Calculated properties

HfO2 (Pca21), Al on Hf's site next to Y on Hf's site, charge -1, spin 1/2, about C1 symmetry, nucleus: Hf with 7 O at 2.06 to 2.30 Å, 3.58 Å from the atom with the most spin by PBEsol on HSE06 geometries (remark: this charge is never the stable one; the electron may be partly the host's own; the isotropic part lacks core polarization) => ¹⁷⁷Hf Fermi contact hyperfine interaction -5.30 MHz, dipolar ¹⁷⁷Hf hyperfine coupling constant T (A∥ = a_iso + 2T) 0.35 MHz